crystal; space group; case; theory; remark; Voronoi atomic spin population ρ [electrons]
ferroelectric orthorhombic hafnium oxide; -; Ti_Hf center, charge +1, spin 1/2, about C1 symmetry, nucleus: Hf with 7 O at 2.02 to 2.22 Å, 3.16 Å from the atom with the most spin; PBEsol on HSE06 geometries; "a lower, rearranged state exists; the electron may be partly the host's own"; -0.004
3C-silicon carbide; F-43m; nearest-neighbor C_Si–O_C pair, 3C polytype, charge +1, spin 1/2, about C3v symmetry, nucleus: C with 1 C at 1.56 Å and 3 Si at 1.92 to 1.94 Å, 1.56 Å from the atom with the most spin, mean of 3 alike; r²SCAN on HSE06 geometries; -; 0.007